Calculated properties

* adsorbed NbBr<sub>5</sub> on the silicon-terminated (10-12) surface of NbSi<sub>2</sub> already bearing 3.3 N(CH<sub>3</sub>)<sub>2</sub> per square nanometer, in-plane cell area 1.53 nm²: optB88-vdW//rev-vdW-DF2 (remark: the same calculation in rev-vdW-DF2 missed its lab check on clean surfaces; the layer rearranges into a higher form than its reference, and a lower one may exist; it may split as it lands; the search may have missed a lower arrangement of the layer) E<sub>ad</sub> (negative = bound) -1.58 eV
* rhombohedral MoS<sub>2</sub>, rhodium dopant on a molybdenum site (RhMo), Δμ<sub>i</sub> = 0 for all elements, relative to the elemental phases: rev-vdW-DF2 with HSE06 band edges (remark: not checked against measurements) formation energy (E<sub>F</sub> = E<sub>g</sub>/2) 3.98 eV, preferred defect charge q with the electron chemical potential at mid-gap -1 e
* bare anatase TiO2(001), etch step SF4(g) → F (on 1 Ti) + SF3 (on 1 O), with the surface's Ti-O parted (SF4 breaking its S-F bond), 1.28 nm² cell: ωB97M-V//r2SCAN+rVV10 (remark: not checked against measurements; the surface is metastable, as it has a lower form) energy change from the separated reactants to the product -2.38 eV
* gaseous Cu(nacnac)(OH2), name: aqua(N,N'-dimethyl-2,4-pentanediiminato)copper: r2SCAN-D4//ωB97X-D3(BJ) (remark: not checked against measurements; the ion is at best metastable) vertical detachment energy of the anion (weakly bound fragments) 0.70 eV
* C in #227, nickel at a substitutional site (NiC), charge 0, spin 1, about C3v symmetry, nucleus: C with 3 C at 1.49 to 1.52 Å and 1 Ni at 1.76 Å, 1.76 Å from the atom with the most spin, mean of 3 alike: PBEsol on HSE06 geometries A<sub>iso</sub>(¹³C) 14.1 MHz, dipolar part of the ¹³C hyperfine interaction, (A∥ − A<sub>iso</sub>)/2 15.4 MHz, net spin within the atom's Voronoi cell 0.249 electrons
* solid V(S2CNEt2)2O, crystalline molecular solid, P21/c symmetry, primitive-cell Z = 4: rev-vdW-DF2 dens. 1.515 g/cm³, cell edge length parallel to the unique axis 13.850 Å
* amorphous Ga-Zn oxide (Ga:Zn = 1:1), Ga atom (bonded to 4 O; 3.54 Å from the defect) at an O vacancy holding one H (charge -1; as H on metal; the missing O was bonded to 2 Ga and 1 Zn; nearest metals Ga at 1.9 Å, Zn at 2.1 Å, Ga at 2.6 Å, Zn at 3.0 Å and Zn at 3.1 Å): DFT-r2SCAN (remark: such values missed their lab check; a learned potential made the glass; metals trap two of the electrons; the sign means little, as η is near 1) ⁷¹Ga quadrupolar coupling constant C_Q -12.4 MHz, quadrupole asymmetry parameter η 0.98
* GaN, fluorine dopant on a nitrogen site adjacent to a manganese dopant on a gallium site (FN–MnGa), charge -1, spin 5/2, about C1 symmetry, nucleus: Ga with 4 N at 1.91 to 1.96 Å, 3.19 Å from the atom with the most spin: r2SCAN on HSE06 geometries ⁶⁹Ga quadrupole coupling constant -9.05 MHz, net spin within the atom's Voronoi cell 0.009 electrons
* CH<sub>3</sub>OH adsorbed on Ru(0001) precovered with 2,3-dimethylbutadiene at 1.3 molecules per nm², 1.59 nm² cell, dmbd: 2,3-dimethylbutadiene: RPBE//rev-vdW-DF2 (remark: the same calculation in rev-vdW-DF2 missed its lab check on clean surfaces; the clean surface's cell may differ in width) shift in adsorption energy vs. the clean surface (positive if weaker) 0.15 eV
* GaP, oxygen dopant on a phosphorus site adjacent to a vacancy on the gallium sublattice (OP–VGa), charge 0, spin 1, about C3v symmetry, nucleus: Ga with 4 P at 2.34 to 2.37 Å, 2.34 Å from the atom with the most spin, mean of 3 alike: r2SCAN on HSE06 geometries (remark: the isotropic part lacks core polarization; in a test radical the isotropic part was over 25% off the all-electron value) isotropic hf interaction constant a of ⁶⁹Ga -21.3 MHz, anisotropic part (A∥ − a<sub>iso</sub>)/2 of the ⁶⁹Ga hyperfine interaction 0.70 MHz
* hydrogenated amorphous silicon carbonitride (SiCN:H) with 21% H (modelled as Si46N32C26H28), reaction Si-H + HCl → Si-Cl + H2 of one molecule with one Si-H bond, at one 1.49 Å bond picked for a low transition state and for a low product, with the attacked Si bonded to 1 H, 2 N and 1 C, and the leaving H to 1 Si: PBE0-D3(BJ) on r2SCAN+rVV10 geometries (remark: barely checked against measurements; the glass is a bond-switching model; this glass's gap and easiest reactions may be those of defects; probably about 0.2 eV too low, to judge by coupled cluster on molecules) transition-state energy relative to the gas-phase molecule and pristine glass 0.79 eV, activation barrier ΔE‡ referenced to the molecule's most stable precursor state at the bond 1.09 eV
* hydroxylated hexagonal La2O3(0001), with 10.0 OH per nm², reaction OH* + aniline → NHPh* + H2O (surface group's replacement), 1.20 nm² cell: ωB97M-V//r2SCAN+rVV10 (remark: not checked against measurements; a higher saddle may lie on the way; the barrier may be largely the molecule's release from another site; the product isn't quite the equation's; the saddle covers only part of the step; the saddle may be that of another motion) saddle-point energy relative to the separated reactants 0.15 eV, ΔE‡_rev (adsorbed products) 0.12 eV
* Rh in #225, sulfur atoms randomly occupying rhodium lattice sites, 2.9 defects per 100 lattice sites: DFT-PBEsol (remark: not fully relaxed) shortest S–S distance 3.16 Å, smallest separation between any sulfur atom and its nearest rhodium neighbour 2.25 Å, shortest Rh–Rh distance 2.60 Å
* p(2×2)-reconstructed Ge(100) slab (initially adsorbate-free, tilted dimers) with Br added at a surface density of 3.1 nm⁻², recoil ejection of Br from the surface, outermost Br atom with 1 Br-Ge bond to the surface, 3.893 eV recoil along the outward surface normal, 1.28 nm² cell, 0 K, single trajectory: r2SCAN molecular dynamics bromine height increase Δh at 17.31 fs 0.51 Å, bromine height increase Δh at 38.36 fs 1.04 Å, bromine height increase Δh at 64.44 fs 1.57 Å, bromine height increase Δh at 97.89 fs 2.08 Å, bromine height increase Δh at 133.89 fs 2.52 Å
* initially bare TiN(100), after adsorbing 8.4 I per nm², 0.71 nm² cell: r2SCAN+rVV10 number of broken back bonds per cell 0
* encounter complex in the gas-phase protolytic reaction of ScCl2F with HF yielding ScClF2 and HCl, S = 0: ωB97X-D3(BJ) ΔS(298 K, 1 bar) relative to separated reactants -123.8 J/(mol K), sum of Hirshfeld charges on the atoms of the first reactant -0.12 e
* non-crystalline In–Ga–Zn oxide with [In]:[Ga]:[Zn] = 4:2:3, In atom (with a share of the trapped electrons; neighbours O at 2.16, 2.19, 2.24 and 2.24 Å; nearest metal In at 3.16 Å; 1.96 Å from the defect) at an O vacancy holding one H (charge -1; as H on metal; the missing O was bonded to 3 In and 1 Zn; nearest metals In at 2.0 Å, In at 2.0 Å, Zn at 2.3 Å, In at 2.7 Å and Zn at 3.2 Å): DFT-r2SCAN (remark: a learned potential made the glass; it may ionize in a larger cell; metals trap two of the electrons, and in HSE06 such forms are almost never as stable as charge +1) gain ΔN<sub>s</sub> in sphere-integrated s-state occupation, referenced to the same atom in the defect-free system 0.13
* HfSi<sub>2</sub> in #63, isolated 0.55 nm thick (001) slab, number of atomic layers N = 3: RPBE on rescaled r2SCAN geometries (remark: this method missed its lab check on elements' work functions) electron work function 4.18 eV
* non-crystalline In–Ga–Zn oxide with [In]:[Ga]:[Zn] = 3:1:1, O atom (neighbours Ga at 1.89 Å (which has 4 O), Zn at 2.03 Å (4 O), In at 2.23 Å (5 O), In at 2.39 Å (6 O)), defect-free quenched configuration #5, spectral broadening 1 eV, measured ZnO peak used as the energy calibration standard: r2SCAN with a full core hole (remark: such values missed their lab check; a learned potential made the glass) E<sub>onset</sub> (O K-edge, σ = 0.25 Mb) 531.71 eV, O K-edge XAS centroid (528–548 eV) 538.40 eV, energy of the 1st of 3 peaks in the oxygen K-edge X-ray absorption spectrum 533.0 eV, O K-edge NEXAFS peak energy (2nd peak out of 3) 534.1 eV, E<sub>peak</sub> (O K-edge absorption, peak 3 of 3) 537.9 eV
* atomic H coadsorbed with a pre-existing N adlayer (5.4 atoms nm⁻²) on Si-terminated CoSi<sub>2</sub>(111), in-plane cell area 1.12 nm²: rev-vdW-DF2 (remark: this method missed its lab check on clean surfaces; the surface itself rearranges; the layer rearranges into a lower form than its reference; may include a further rebuilding of the surface; the layer is metastable) formation energy w.r.t. H<sub>2</sub> gas -0.21 eV, shift in adsorption energy vs. the clean surface (positive if weaker) 0.14 eV
* V-substituted 2H-WSe<sub>2</sub> (P63/mmc, 4.17% of W replaced, N_V = 6.7×10²⁰ cm⁻³), bulk layered material, ordered neutral dopants, lattice constants fixed at pristine r2SCAN+rVV10 values, SOC neglected: r2SCAN on r2SCAN+rVV10 geometries (remark: not checked against measurements) carrier group velocity at the Fermi surface divided by that of the pristine host band, corrected for the array's zone folding 0.92, spectral weight retained by the unfolded band at E<sub>F</sub> 81 %, projection of the band onto V atoms at the Fermi surface 14 %, Fermi-surface band character from the original atom on the dopant site, before substitution 3.1 %
* the gas-phase protolysis TaBr5 + (CH3)2NNH2 → Ta(CH3N(CH3)NH)Br4 + HBr: ωB97X-D3(BJ) activation entropy at 298 K and 1 bar relative to the separated reactants on the singlet surface -189.5 J/(mol K), change in zero-point energy on going from the free reactants to the singlet transition state -9.0 kJ mol⁻¹
* COOH adsorbate on Ir(111) with a preadsorbed Me-amd density of 2.5 nm⁻², 1.61 nm² cell, Me-amd: N,N'-dimethylacetamidinate: rev-vdW-DF2 (remark: this method missed its lab check on clean surfaces; the clean surface's cell may differ in width) shift in adsorption energy vs. the clean surface (positive if weaker) 0.06 eV
* amorphous SiO2 with 4.1 OH per nm², band of the O-C stretch of CH3 bonded to O (one mode per cell) at the reacting site after the step O-H* + SiMe3(OMe) → O-SiMe2(OMe)* + CH4, 1.5 nm² cell: rev-vdW-DF2 (remark: one small patch, and a learned potential made the glass; the product may have lower forms) average length of the stretching bonds 1.443 Å